DFT results

DFT-PBEsol predicts that selenium at the iodine position (SeI) in a sheet of ZnI2 (1/24 substitution) has a substitution energy of 1.45 eV.
DFT (LDA) gives phosphorus at the selenium position (PSe) (site 1 of 3) in a sheet of PdTa2S3Se3 (1/9 substitution) (remark: doubtful: it includes the strain energy of another functional's geometry) a substitution energy of 1.26 eV.
DFT-PBE gives Sn substituting for Ga in wurtzite GaAs (space group P63mc) (1 in 24) (remark: doubtful: it includes the strain energy of another functional's geometry) a substitution energy of 1.20 eV.
DFT-PBEsol gives silver at the rhodium position (AgRh) in B2 FeRh (space group Pm-3m, no. 221) (1/16 substitution) a substitution energy of 1.02 eV.